| Formula | Space group | System | Functional | Result | experiment |
|---|---|---|---|---|---|
| NiCaSiGe₂ | I4mm, no. 107 | with the lattice vectors of CaPtSiGe₂ | hybrid DFT (HSE06) | DOS within ~0.2 eV of EF 0.309 states/eV per atom | - |
| TiNi₂Sn intermetallic | Fm-3m, no. 225 | - | LDA (VWN) | DOS within ~0.2 eV of EF 0.664 states/eV per atom; mean Fermi speed 3.106 10⁵ m/s | - |
| iron rhodium cobalt silicide FeRhCoSi | F-43m, no. 216 | +2% [001] uniaxial strain | DFT-PBEsol | DOS within ~0.2 eV of EF 1.246 states/eV per atom; mean Fermi speed 2.193 10⁵ m/s; spin polarisation near the Fermi level -65.79 %; highest spin moment of any atom 2.823 μB; energy difference ΔE with respect to the unstrained lattice -2.945 meV/atom; axial stress under uniaxial loading (tensile positive) -2.891 GPa | - |
| CoNiW2Sb4 | P-3m1 | - | DFT-PBEsol | DOS within ~0.2 eV of EF 0.468 states/eV per atom; Voigt–Reuss–Hill shear modulus 74.89 GPa; Young's modulus (Voigt–Reuss–Hill average) 193.2 GPa; C11 210.1 GPa; C12 103.8 GPa; C13 129.1 GPa | - |
| ε-Mn | - | - | DFT-PBEsol | DOS within ~0.2 eV of EF 1.373 states/eV per atom; mean Fermi speed 3.205 10⁵ m/s; Voigt–Reuss–Hill shear modulus 131.0 GPa; Young's modulus (Voigt–Reuss–Hill average) 344.6 GPa; C11 489.4 GPa; C12 263.1 GPa | Mn (I-43m): shear modulus 79.43 GPa, Young's modulus 197.7 GPa (polycrystal, 298 K) |
| niobium vanadium nitride NbVN₂ | Imm2, no. 44 | -1.2% [001] uniaxial strain | vdW-DF-cx | DOS within ~0.2 eV of EF 0.144 states/eV per atom | - |
| ZrAgPdAl intermetallic | I-4m2, no. 119 | with the lattice vectors of ZrRhPdAl | DFT-PBEsol | DOS within ~0.2 eV of EF 0.464 states/eV per atom; mean Fermi speed 3.374 10⁵ m/s; isotropically averaged Drude plasma energy 3.233 eV; intraband plasma frequency ωp (E ∥ ab) 3.552 eV; bare c-axis plasma frequency ωp,c 2.473 eV; (ρλ)_avg over directions 20.57 10⁻¹⁶ Ω m² | - |
| TaNbV₃ intermetallic | Cm, no. 8 | pressurized to 12 GPa | optB86b-vdW | DOS within ~0.2 eV of EF 1.454 states/eV per atom | - |
| Hf₅Pd intermetallic | P4/mmm, no. 123 | - | vdW-DF3-opt1 | DOS within ~0.2 eV of EF 1.000 states/eV per atom | - |
| GaV₂C MAX phase | - | - | optB88-vdW | DOS within ~0.2 eV of EF 0.604 states/eV per atom | - |
| TiAl₅ intermetallic | C2/m, no. 12 | - | DFT-PBEsol | DOS within ~0.2 eV of EF 0.686 states/eV per atom; (ρλ)_avg over directions 10.06 10⁻¹⁶ Ω m² | - |
| YScInGa intermetallic | F-43m, no. 216 | - | hybrid DFT (HSE06) | DOS within ~0.2 eV of EF 0.415 states/eV per atom; mean Fermi speed 4.641 10⁵ m/s | - |
| Mg₃Au₂Ag₃ intermetallic | P-62m, no. 189 | - | LDA (VWN) | DOS within ~0.2 eV of EF 0.299 states/eV per atom | - |
| AgCuNiSnTe4 | I-4 | - | DFT-PBEsol | DOS within ~0.2 eV of EF 0.633 states/eV per atom | - |
| calcium scandium sulfide CaScS₂ | R-3m, no. 166 | - | DFT (LDA) | DOS within ~0.2 eV of EF 0.392 states/eV per atom; mean Fermi speed 5.467 10⁵ m/s | - |
| WTaSiC₃ | P3m1, no. 156 | - | DFT (r2SCAN) | DOS within ~0.2 eV of EF 0.351 states/eV per atom | - |
| YTaGa intermetallic | P4/nmm, no. 129 | - | hybrid DFT (HSE06) | DOS within ~0.2 eV of EF 0.367 states/eV per atom | - |
| HfV2Al4 | I4/mmm | - | DFT-PBEsol | DOS within ~0.2 eV of EF 0.492 states/eV per atom; Voigt–Reuss–Hill shear modulus 94.75 GPa; Young's modulus (Voigt–Reuss–Hill average) 231.5 GPa; C11 233.8 GPa; C12 123.6 GPa; C13 65.99 GPa | - |
| Cu3Au-type Pt₃Zr | - | - | DFT-PBEsol | DOS within ~0.2 eV of EF 0.163 states/eV per atom; mean Fermi speed 3.787 10⁵ m/s; isotropically averaged Drude plasma energy 2.348 eV; (ρλ)_avg over directions 57.98 10⁻¹⁶ Ω m² | - |
| AuNiP | P4/nmm | - | DFT (r2SCAN) | DOS within ~0.2 eV of EF 0.704 states/eV per atom; isotropically averaged Drude plasma energy 5.663 eV; intraband plasma frequency ωp (E ∥ ab) 5.907 eV; bare c-axis plasma frequency ωp,c 5.140 eV; (ρλ)_avg over directions 8.501 10⁻¹⁶ Ω m²; resistivity–mean free path product in the basal plane 8.240 10⁻¹⁶ Ω m² | - |
| Sn5Si3C2 | R3m | - | DFT (r2SCAN) | DOS within ~0.2 eV of EF 0.461 states/eV per atom | - |
| molybdenum zirconium nitride Mo₄ZrN₄ | I4/m, no. 87 | - | DFT (LDA) | DOS within ~0.2 eV of EF 0.478 states/eV per atom | - |
| Rh₂AgZn₃ intermetallic | Cmmm, no. 65 | - | optB86b-vdW | DOS within ~0.2 eV of EF 0.169 states/eV per atom | - |
| Ir5Al3 | Cmmm | - | DFT (r2SCAN) | DOS within ~0.2 eV of EF 0.648 states/eV per atom | - |
| Ga₄BP₄Sb | R3m, no. 160 | pressurized to 9 GPa | DFT-PBEsol | DOS within ~0.2 eV of EF 0.122 states/eV per atom | - |
| zirconium gold germanide ZrAuGe₂ | P4/nmm, no. 129 | - | DFT (r2SCAN) | DOS within ~0.2 eV of EF 0.398 states/eV per atom | - |
| PbAu₂ZnGa intermetallic | P3m1, no. 156 | - | HSE03 | DOS within ~0.2 eV of EF 0.359 states/eV per atom | - |
| Nb5Mo3 | P4/mmm | -1% biaxial strain in the (100) plane | r²SCAN+D3(BJ)-ATM | DOS within ~0.2 eV of EF 0.727 states/eV per atom; energy difference ΔE with respect to the unstrained lattice 4.537 meV/atom; mean in-plane stress (negative in compression) -4.383 GPa | - |
| Zr₃RuPd₂Al₃ intermetallic | P-62m, no. 189 | - | hybrid DFT (HSE06) | DOS within ~0.2 eV of EF 0.489 states/eV per atom | - |
| PtZn₂Al intermetallic | Pmmn, no. 59 | - | DFT (r2SCAN) | DOS within ~0.2 eV of EF 0.256 states/eV per atom | - |
| Ce₂O₂Se | P-3m1, no. 164 | - | PBEsol+SOC | DOS within ~0.2 eV of EF 2.195 states/eV per atom; highest spin moment of any atom 0.812 μB; maximum absolute site-resolved orbital moment m_orb 0.670 μB | - |
| Ce2Rh | R-3m | - | TM | DOS within ~0.2 eV of EF 2.541 states/eV per atom; mean Fermi speed 1.484 10⁵ m/s | - |